Simulation summary

## Ca₂TeI₂ (space group R-3m)
rVV10 results
effective mass of electrons: 0.65 m₀

## BaSrI2Cl2 (space group R3m)
LDA results
effective mass of electrons: 0.32 m₀

## MgAg₂SiTe₄ (space group I-42m)
PBEsol results
effective mass of electrons: 0.09 m₀

## IrPS (space group Pmn2₁)
PBEsol results
effective mass of electrons: 0.45 m₀